Calculated properties

Compound & Space group & Case & Theory & Calculated energy band gap [eV] \\
\hline
AuLaSn & P6$_{3}$mc & -2% equibiaxial strain in (0001) & r²SCAN+D3(BJ) & 0.00 \\
AlInLi$_{2}$S$_{2}$Se$_{2}$ & C2 & - & revTPSS & 2.76 \\